| Compound | Functional | Remark | Reaction energy (each species adsorbed separately) [eV] |
|---|---|---|---|
| reaction Rh(cyclo[CCH2CH2CHCHCH2CH2CH])(EtCp)* → Rh(EtCp)* + cyclo[CCH2CH2CHCHCH2CH2CH]* on Rh(100) | r²SCAN+rVV10//rev-vdW-DF2 | this method puts whole depositions too far uphill; an adsorbate's ring lies on the surface, and has nearly left its metal | -0.14 |
| the reaction MoF5* + SiI3* → MoF4* + SiFI3* on Mo/Si-terminated tetragonal MoSi2(110) | r²SCAN+rVV10//rev-vdW-DF2 | this method puts whole depositions too far uphill | -0.94 |